{"formula": "vacuum-separated ZrO2 (001) slab containing 3 cation planes and constructed from the non-centrosymmetric orthorhombic structure (space group Pca2_1)", "case": "polar axis [001], coverage of 2 H2O per 27 Å² on each face, with 1 H⁺ per 27 Å² shifted from the positive face to the negative face", "xc": "one-shot HSE06 on r2SCAN+rVV10 orbitals and geometries", "remark": "not checked against measurements; sensitive to the arrangement of H; the k-mesh can miss a band edge", "χ (bulk CBM, P⁺ surface) [eV]": 1.28, "depth of the bulk conduction band minimum below the vacuum level of the negative polar face [eV]": 0.95}
{"formula": "single gas-phase pair of neutral Kr and Rb atoms", "case": "lowest potential curve found, separated-atom asymptote set to zero", "xc": "scalar-relativistic r2SCAN", "remark": "not checked against measurements", "V(r = 1.3 Å) [eV]": 68.71, "V(r = 1.4 Å) [eV]": 50.39, "V(r = 1.5 Å) [eV]": 37.15, "V(r = 1.6 Å) [eV]": 27.32, "V(r = 1.8 Å) [eV]": 14.82, "V(r = 2 Å) [eV]": 7.964}
{"formula": "polar orthorhombic (Pca21) ZrO2 with Si on 3.12% of the cation sites and uncompensated vacancies on 1.56% of the O sites", "case": "stress-free, one quasi-random Zr31SiO63 cell, uniform polarization reversal with the polar and spacer layers swapping roles", "xc": "r2SCAN+rVV10", "mean displacement of the anion sublattice relative to the cation sublattice [angstrom]": 0.522, "Z* of an anion averaged over its travel [e]": -1.98}
{"formula": "tetragonal rutile SnO2", "case": "B_Sn center, charge state -1, off-site B (interstitial–vacancy-like), free-carrier scattering neglected, defect concentration 1×10²⁰ cm⁻³", "xc": "r2SCAN + T-matrix and Boltzmann transport", "remark": "this method missed its lab check on dopants that give free carriers; the defect's scattering is probably a little low", "average inverse phonon lifetime due to defects at 1.5 THz [ns⁻¹]": 4.1, "average inverse phonon lifetime due to defects at 2 THz [ns⁻¹]": 15, "average inverse phonon lifetime due to defects at 3 THz [ns⁻¹]": 100, "average inverse phonon lifetime due to defects at 4 THz [ns⁻¹]": 120, "average inverse phonon lifetime due to defects at 6 THz [ns⁻¹]": 170, "average inverse phonon lifetime due to defects at 8 THz [ns⁻¹]": 130}
{"formula": "single gas-phase pair of neutral Ar and V atoms", "case": "energies in the center-of-mass system, collision at zero impact parameter, lowest state found", "xc": "scalar-relativistic ωB97M-V", "remark": "not checked against measurements", "classical turning point at 1000 eV [angstrom]": 0.476, "classical turning point at 3000 eV [angstrom]": 0.3141}
{"formula": "gaseous methylsilane (SiH3Me)", "case": "C atom (bonded to 3 H and Si), gas phase, single molecule", "xc": "PBEsol ΔSCF on r2SCAN+rVV10 geometries", "C 1s core-electron binding energy (CEBE) relative to vacuum after calibration to a single measured line [eV]": 290.49, "C 1s CLS relative to C coordinated to 4 H in an isolated CH4 molecule [eV]": -0.35}
{"formula": "the gas-phase reaction Si(CH3)3(OCH3) + Si(NH2)4 → Si(CH3)3(NHSi(NH2)3) + CH3OH", "case": "second reactant: a molecular model of an amino group; surface modeled: silicon nitride", "xc": "transition-state theory with Eckart tunneling on r2SCAN-D4//ωB97X-D3(BJ)", "remark": "not checked against measurements", "log₁₀ of the rate coefficient in cm³ molecule⁻¹ s⁻¹ at 100 °C in the high-pressure limit": -33.9, "log₁₀ of the rate coefficient in cm³ molecule⁻¹ s⁻¹ at 200 °C in the high-pressure limit": -30.1, "log₁₀ of the rate coefficient in cm³ molecule⁻¹ s⁻¹ at 300 °C in the high-pressure limit": -27.5, "log₁₀ of the rate coefficient in cm³ molecule⁻¹ s⁻¹ at 400 °C in the high-pressure limit": -25.8}
{"formula": "4H-SiC", "case": "Rh_Si center, at the h site of Si, total magnetic moment 0 μ_B for q = +1 and 1 μ_B for q = 0", "xc": "HSE06 hybrid DFT", "remark": "such barriers missed their lab check, and real ones can be far lower", "ΔE_b for e⁻ capture (Marcus), initial charge state +1 [eV]": 1.21, "hole capture barrier E_b (classical, CCD, initial charge state q = 0) [eV]": 1.45, "non-radiative hole-capture barrier by Marcus theory, starting from charge state 0 [eV]": 1.20}
{"formula": "gaseous WCl5(OH)⁻", "case": "doublet, anion of: pentachloro(hydroxo)tungsten", "xc": "ωB97X-D3(BJ)", "widest angle at tungsten between W–Cl and W–O bonds [degrees]": 168}
{"formula": "hydrogenated amorphous silicon nitride (SiN:H) with 20% H (modelled as Si44N62H26)", "case": "one Xe atom, at one cell's bottleneck, in a ring of 6 Si, 5 N and 1 H atoms, centred 0.79 Å from the nearest atom of the undisturbed glass, closest contact Xe to H 2.36 Å", "xc": "r2SCAN+rVV10", "remark": "not checked against measurements; the glass is a bond-switching model; bonds of the glass change", "permeation activation energy E_P (maximum along the most favorable pathway through the glass, measured from the free gas) [eV]": 6.82, "percolation barrier for diffusion through the glass, measured from the deepest site [eV]": 7.31, "ZPE correction to the activation energy of permeation [eV]": 0.02}
{"formula": "sublimation Ta2(OiPr)8(OMe)2(s) → Ta2(OiPr)8(OMe)2(g)", "case": "molecular crystal, sp. gr. P-1, Z(primitive) = 1", "xc": "rev-vdW-DF2", "remark": "this method missed its lab check on differences between like compounds", "ΔZPE of sublimation [kJ/mol]": -1.7}
{"formula": "clean (010) surface of β-Ga2O3", "case": "surface Ga atom (bonded to 6 O; 1.5 Å below the surface's top heavy atom; one of 4 alike)", "xc": "PBEsol ΔSCF on r2SCAN+rVV10 geometries", "remark": "its lab check passed, but had no case like this; the surface is metastable, as it has a lower form", "gallium 2p3/2 core-electron binding energy shift (ΔCEBE) from the same level in the substrate [eV]": -0.01}
{"formula": "clean Ru(10-10)", "case": "reaction MoO2Cl2 → MoO2Cl* + Cl*, lateral cell area 0.92 nm², under 10 Pa of gas", "xc": "transition-state theory on rev-vdW-DF2//r2SCAN+rVV10", "remark": "this method missed its lab check on sticking probabilities; its electronic state is in doubt; no saddle was found; r2SCAN+rVV10's magnetism here may be an artefact; the path is probably at a poor site", "log10(r_fwd / s⁻¹) per site at 250 °C, reverse reaction neglected": 4.2}
{"formula": "Al-doped, O-deficient tetragonal ZrO2 (P42/nmc) with Al on 6.25% of cation sites and compensating vacancies on 1.56% of O sites", "case": "Zr30Al2O63 SQS supercell, one configuration, matched to the polar phase's (111) plane at +3% biaxial strain, own lowest-energy orientation", "xc": "DFT-LDA", "remark": "the same calculation in r2SCAN+rVV10 missed its lab check; the tetragonal cell is distorted, and is tetragonal only on average", "direction-averaged clamped-strain static permittivity": 38.1, "static permittivity normal to the film at fixed strain, with its fourfold axis at about 55° to the film's normal": 27.0, "smallest eigenvalue of the static ε_r tensor at zero strain change": 19.8, "intermediate principal static dielectric constant at constant strain": 32.4, "highest principal static relative permittivity at constant strain": 62.1}
{"formula": "amorphous Si3N4 with 4.3 NH2 and 4.3 NH per nm²", "case": "(cyclopentadienyl)tris(dimethylamido)hafnium adsorbed on a full inhibitor layer of acetylacetone (enol) (bound by Hacac + NH2* → C5H7O2* + NH3; 3.4 per nm²), less one molecule per cell,, 1.16 nm² cell, gas at 10 Pa", "xc": "transition-state theory on r2SCAN+rVV10", "remark": "not checked against measurements; one patch of a glass that a learned potential made; the slab has a lower form; with estimated vibrations", "base-10 logarithm of the equilibrium fractional coverage of the intact adsorbate at 250 °C, without reactions": -7.4}
{"formula": "NH2 adsorbate on the Rh(111) slab with a pre-existing adlayer of 1.3 Cp rings/nm²", "case": "slab area 1.57 × 10⁻¹⁴ cm² per cell", "xc": "rev-vdW-DF2", "remark": "this method missed its lab check on clean surfaces; the clean surface's cell may differ in width", "coverage-induced change in adsorption energy from the clean surface (positive if weaker) [eV]": 0.09}